DFT results

Task: estimate the rev-vdW-DF2//r2SCAN+rVV10 result for the ligand transfer F* + BCl3 → Cl* + BFCl2, which hands Cl to a top Li atom (originally bonded to 5 F) on LiF(100) (1.18 nm² cell) (remark: r2SCAN+rVV10 missed its lab check on barriers; a lower path may exist; the saddle may be that of another motion).
Answer: activation barrier (from the adsorbed state) 0.48 eV, transition-state energy (relative to the separated reactants) -0.14 eV and reverse barrier (from the adsorbed state) 0.37 eV